Calculations on monoclinic Pd4AuCuSn4 (Pm) (ε = +3.6% along [010], all other strain components zero) with r²SCAN+SOC yield a N(E) within ~0.2 eV of EF of 0.339 states/eV per atom.